When an O atom (bonded to 3 Ga at 1.79 to 1.94 Å; 1.0 Å into the β-Ga2O3 from the interface) in a stack of a-SiO2/(010) β-Ga2O3 heterostructure is calculated with HSE06 ΔSCF (remark: atoms' shifts narrowly missed their lab check; one small model of the interface), the core-level O 1s binding-energy shift (relative to the mean line inside the β-Ga2O3) is -0.63 eV.
When Zr at the coincidence-site-lattice (CSL) interface of Cu(111) and trigonal Ta2N(0001) with Ta termination (one solute atom per 0.72 nm², matched at 13:9 surface cells, rotated by 13.9°, Ta2N strained by -1.2% and -1.2%) is calculated with PBEsol (remark: the same calculation in r2SCAN missed its lab check; an idealized interface, with no sites tried inside the Ta2N; the conductor would break within itself first), the Rice-Wang change in the work of separation per solute atom (negative if embrittling) (solute on the Cu fracture surface) is 0.03 eV.
We ran r²SCAN on a complex of substitutional beryllium on the silicon site and an interstitial hydrogen atom in 4H-SiC (4H polytype, charge -1, nearly C3v symmetry, local vibrational mode: the 2nd highest of 4, mostly of atoms other than the defect's H and Be, in a phonon gap) and found that its share of the mode's kinetic energy (on a C 1.80 Å from the defect's Be) is 0.22, its share of the mode's kinetic energy (on a C 1.79 Å from the defect's Be, the higher in share of 2 such) is 0.21 and its share of the mode's kinetic energy (on a C 1.79 Å from the defect's Be, the lower in share of 2 such) is 0.18.
We ran CCSD(T)//ωB97X-D3(BJ) on the gas-phase ligand exchange Ga(CH3)3 + AlH3 → GaH(CH3)2 + AlH2(CH3) (remark: not checked against measurements) and found that its reaction enthalpy at 298 K is -7.2 kJ/mol.
When one platinum atom incorporated at the ruthenium lattice site 4.2 Å below the ruthenium/silicon-terminated (110) surface of RuSi with the CsCl-type structure is calculated with BEEF-vdW on rescaled rev-vdW-DF2 geometries (remark: the same calculation in rev-vdW-DF2 missed its lab check on pure metals), the substitution energy (Pt taken from solid Pt, Ru returned to solid Ru) is 0.80 eV.
When an O vacancy near the interface of amorphous Al2O3 on β-Ga2O3(-201) (1.1 Å into the amorphous Al2O3 from interface 1, total charge +2, reaction: H in the O vacancy + H on a nearby anion → the vacancy + H2) is calculated with r²SCAN (remark: one path at one site in one model; the reactants have a lower arrangement; not checked against measurements), the forward barrier is 0.41 eV.
We ran r2SCAN+rVV10 on a free-standing β-Ga2O3 (100) slab (C2/m phase) with 8 cation layers (indexed on a 12.2 × 3.0 × 5.8 Å cell, bare) (remark: not checked against measurements) and found that its mean bond length in cation layer 1 (counted from the surface, mean of both faces) is 1.920 Å, its mean bond length in cation layer 2 (counted from the surface, mean of both faces) is 1.928 Å, its mean bond length in cation layer 3 (counted from the surface, mean of both faces) is 1.931 Å and its mean bond length in cation layer 4 (counted from the surface, mean of both faces) is 1.930 Å.
When one Na atom on free-standing pristine monolayer h-BN, at 2% biaxial tension (where it lands) is calculated with r2SCAN+rVV10 (remark: this method missed its lab check), the distance from the sheet's mid-plane is 3.66 Å.
We ran optB88-vdW//rev-vdW-DF2 on HI* + O* → OH* + I* on Cu(111) (remark: not checked against measurements) and found that its reaction energy (each species adsorbed separately) is -2.12 eV.
We ran rev-vdW-DF2 on the band of the torsion of CH3 bonded to N (one mode per cell) at the reacting site after the step Hf(NEtMe)4 → Hf(NEtMe)3* + NEtMe* on clean p(2×2)-reconstructed Si(100) surface with asymmetric dimers (1.2 nm² cell) (remark: the product may have lower forms) and found that its harmonic wavenumber is 318 cm-1.
We ran rev-vdW-DF2 on Ir(C2H5)F5(ads) → IrF5(ads) + C2H5(ads) on mixed-terminated (Al/Ir) IrAl(110) (remark: this method missed its lab check; only an estimate, as no saddle converged) and found that its activation barrier from the adsorbed reactant is 0.76 eV.
We ran DD-PBE0 on V_O in amorphous In-Ga-Zn-O (In:Ga:Zn = 1:2:1 at. ratio) (mean over sites) (remark: a learned potential made the glass; may be too deep; leaves out levels buried in the valence band, so may be too shallow) and found that its filled Kohn-Sham defect level relative to the conduction band minimum (charge 0) is -2.71 eV.
We ran r²SCAN on TiSi2 (space group Fddd) (C54 structure, axes b < a < c, in uniaxial strain normal to (100), lateral lattice held) and found that its true tensile stress (at 1.2% tensile strain) is 3.74 GPa, its true tensile stress (at 3% tensile strain) is 8.66 GPa, its true tensile stress (at 6% tensile strain) is 14.9 GPa, its true tensile stress (at 9% tensile strain) is 19.3 GPa, its true tensile stress (at 10.5% tensile strain) is 20.7 GPa and its true tensile stress (at 11.2% tensile strain) is 21.0 GPa.
When the surface step with line direction [1-10] on the (110) plane of cubic AlRu (space group #221) (unreconstructed, one layer high, from the vicinal (2 2 -1) surface with terraces 6.0 Å wide, second lowest-energy edge termination in PBEsol at midway chemical potentials, whose least coordinated atom is Ru with 7 neighbours, with 0.5 fewer Al atoms per period than the crystal and its terraces would have) is calculated with PBEsol (remark: such dipoles came out smaller than the few measured ones), the step dipole moment per period (positive if it lowers the work function) is 0.007 D.
When the gas-phase reaction VO(OiPr)3 + H2O → VO(OH)(OiPr)2 + iPrOH is calculated with transition-state theory on ωB97M-V//PBE0-D3(BJ) (remark: not checked against measurements; the barrier from the reactants' complex may be much higher), the log10 of the rate per molecule in s⁻¹ under 100 Pa of the co-reactant (200 °C) is -2.8, the log10 of the rate per molecule in s⁻¹ under 100 Pa of the co-reactant (300 °C) is -1.8 and the log10 of the rate per molecule in s⁻¹ under 100 Pa of the co-reactant (400 °C) is -1.1.
We ran LAK ΔSCF on r2SCAN geometries on a Ga atom (with a share of the trapped electrons; neighbours O at 1.87, 1.90 and 1.97 Å; nearest metal In at 2.75 Å; 1.62 Å from the defect) at an O vacancy (charge 0; the missing O was bonded to 2 In and 1 Ga; nearest metals Ga at 1.6 Å, In at 1.9 Å, In at 2.4 Å, Ga at 3.0 Å and Ga at 3.4 Å) in amorphous indium gallium oxide with an atomic In:Ga ratio of 1:2 (remark: not checked against measurements; a learned potential made the glass) and found that its core-level Ga 2p binding-energy shift (relative to its element's mean in the defect-free film) is -0.42 eV.
When Sn on Ga's site with added H near the interface of amorphous Al2O3 on amorphous InGaZnO4 (0.6 Å into the amorphous InGaZnO4 from interface 1) is calculated with HSE06 (remark: one site in one model; one charge is only metastable; includes a wider rearrangement of the stack; this method missed its lab check), the transition level above valence band of amorphous InGaZnO4 (+2/+1) is 3.83 eV.
When an O atom (bonded to 2 In, 1 Ga and 1 Zn; 2.81 Å from the defect) at an O vacancy holding two H (charge 0; as two H on metals; the missing O was bonded to 1 In, 1 Ga and 2 Zn; nearest metals Ga at 1.9 Å, Zn at 2.1 Å, Zn at 2.1 Å, In at 2.4 Å and Zn at 3.3 Å) in amorphous In-Ga-Zn oxide (In:Ga:Zn = 2:1:3) is calculated with LAK on r2SCAN geometries (remark: such values missed their lab check; a learned potential made the glass), the quadrupole coupling C_Q of ¹⁷O is 2.91 MHz.
When an isolated Al adatom on Au(111) is calculated with PBEsol (remark: the same calculation in r2SCAN+rVV10 missed its lab check on barriers), the hopping diffusion barrier in the easiest direction is 0.092 eV and the barrier for exchange with a surface atom is 0.322 eV.
When the band of the antisymmetric deformation of CH3 bonded to Si (mixed with the antisymmetric deformation of CH3 bonded to N; 4 modes per cell) at the reacting site after the step O-H* + SiMe2(NMe2)2 → O-SiMe2(NMe2)* + HNMe2 on α-Al2O3(0001) (hydroxylated, bridging OH: 15.3 nm⁻²) (1.4 nm² cell) is calculated with PBEsol (remark: not checked against measurements; the product may have lower forms), the infrared intensity (per cell, field normal to the surface) is 0.1 km/mol.
We ran optB88-vdW//r2SCAN+rVV10 on the reaction [C2H3O2]* + Zr(NMe2)4 → NMe2* + [C2H3O2]Zr(NMe2)3* (Zr(NMe2)4 = tetrakis(dimethylamido)zirconium) at a full inhibitor layer of acetic acid (bound by AcOH + OH* → C2H3O2* + H2O; 4.5 per nm²), less one molecule per cell, on hydroxylated monoclinic ZrO2(-111) with 4.5 bridging OH nm⁻² (1.33 nm² cell) (remark: not checked against measurements; from a constrained structure, not a true saddle; the constraint may raise the top) and found that its transition-state energy (relative to the separated reactants) is -0.06 eV and its activation barrier (from the adsorbed state) is 1.23 eV.
When tetragonal (P42/nmc) ZrO2 with Y on 6.25% of the cation sites and Ta on 6.25% of the cation sites (clamped to the polar phase's (001) plane at -2% biaxial strain, in its own lowest orientation, one quasi-random Zr28Y2Ta2O64 cell) is calculated with LDA (remark: not checked against measurements), the shortest edge of the pseudocubic cell is 4.923 Å, the middle edge of the pseudocubic cell is 5.096 Å and the longest edge of the pseudocubic cell is 5.112 Å.
When the gas-phase reaction SiCl3(CH2CH2CH3) + Si(CH3)(OSiH3)3 → SiCl2(CH3)(CH2CH2CH3) + SiCl(OSiH3)3 (second reactant: a molecular model of a methyl; surface modeled: a low-k organosilicate) is calculated with transition-state theory with Eckart tunneling on PBE0-D3(BJ)//ωB97X-D3(BJ) (remark: not checked against measurements), the log10 of the rate constant in cm³ molecule⁻¹ s⁻¹ (100 °C, high-pressure limit) is -54.3, the log10 of the rate constant in cm³ molecule⁻¹ s⁻¹ (200 °C, high-pressure limit) is -46.5, the log10 of the rate constant in cm³ molecule⁻¹ s⁻¹ (300 °C, high-pressure limit) is -41.4 and the log10 of the rate constant in cm³ molecule⁻¹ s⁻¹ (400 °C, high-pressure limit) is -37.7.
We ran r2SCAN+rVV10//rev-vdW-DF2 on the *NH3 + *Br → *NH2 + *HBr step over N-terminated ε-phase TaN(10-11) (remark: not checked against measurements) and found that its reaction energy (each species adsorbed separately) is 1.63 eV.
When an ordered monolayer of the carboxylic acid C11H5F17O2 (R-COOH → RCOO* + ½ H2, R = 1H,1H,2H,2H-perfluorodecyl) on pristine (0001) facet of Ru (2.27 molecules per nm², 1 per cell) is calculated with r2SCAN+rVV10 on rev-vdW-DF2 geometries (remark: not checked against measurements), the reaction energy per molecule (from the uncoated surface and the gas, negative if favourable) is -2.13 eV and the work function of the uncoated surface is 5.16 eV.
When gaseous MoBr3⁺ (triplet, cation of: molybdenum tribromide) is calculated with ωB97X-D3(BJ), the zero-point energy is 0.072 eV.
We ran optB88-vdW//rev-vdW-DF2 on the dissociation of C2H5* into CH3CH* and H* on the Si-terminated TiSi(210) surface (lattice parameters b < c < a) (remark: the same calculation in rev-vdW-DF2 missed its lab check; the barrier may be too low, as DFT didn't follow the whole path) and found that its activation barrier from the adsorbed reactant is 0.75 eV.
When an O atom (bonded to 1 In, 1 Ga and 1 Zn; 3.85 Å from the defect) at interstitial H (charge -1; as a hydroxyl; nearest metals Zn at 2.5 Å, In at 2.5 Å, In at 2.5 Å, In at 2.7 Å and Zn at 2.9 Å) in a-In–Ga–Zn–O with cation ratio In:Ga:Zn = 4:2:3 is calculated with HSE06 on r2SCAN geometries (remark: such values missed their lab check; a learned potential made the glass; it may ionize in a larger cell; metals trap two of the electrons, and in HSE06 such forms are almost never as stable as charge +1), the quadrupole coupling C_Q of ¹⁷O is 3.27 MHz.
When Sr-doped rock-salt MgO (8 Sr replacing Mg in 16 formula units) (one quasi-random cell, stress-free, space group P1, pseudocubic axes a ≤ b ≤ c) is calculated with PBEsol (remark: the same calculation in r2SCAN+rVV10 missed its lab check), the soft-mode frequency along a is 216 cm-1, the soft-mode frequency along b is 168 cm-1, the soft-mode frequency along c is 309 cm-1, the soft-mode share of the ionic permittivity along a is 0.12, the soft-mode share of the ionic permittivity along b is 0.10 and the soft-mode share of the ionic permittivity along c is 0.07.
We ran rev-vdW-DF2//r2SCAN+rVV10 on the reaction O-Ru(EtCp)* + H2 → O-RuH* + EtCpH (co-reactant's ligand exchange; following O-H* + Ru(EtCp)(dmpd) → O-Ru(EtCp)* + Hdmpd; the grafted Ru is bonded to one O and one OH of the surface; dmpd = 2,4-dimethylpentadienyl) on hydroxylated α-cristobalite SiO2(101) with 4.9 single silanols per nm² (1.63 nm² cell) (remark: not checked against measurements; the reference surface relaxed to a lower form) and found that its adsorption energy before reaction (negative if bound) is -0.38 eV, its reaction energy (from the separated reactants to the separated products) is 3.31 eV and its reaction energy (from the separated reactants to the separated products, at the best site found) is 3.19 eV.
We ran PBEsol on antipolar orthorhombic HfO2 (Pbca) with 12.5% of the cations replaced by Nb and 6.25% of the anions by N (stress-free, one quasi-random Hf28Nb4O60N4 cell) (remark: not checked against measurements) and found that its shortest edge of the pseudocubic cell is 4.972 Å, its middle edge of the pseudocubic cell is 5.037 Å and its longest edge of the pseudocubic cell is 5.208 Å.
We ran r2SCAN-D4//ωB97X-D3(BJ) on gaseous CoEt(CO)3 (name: tricarbonyl(ethyl)cobalt) (remark: not checked against measurements) and found that its anion vertical detachment energy (the anion is rearranged) is 2.49 eV.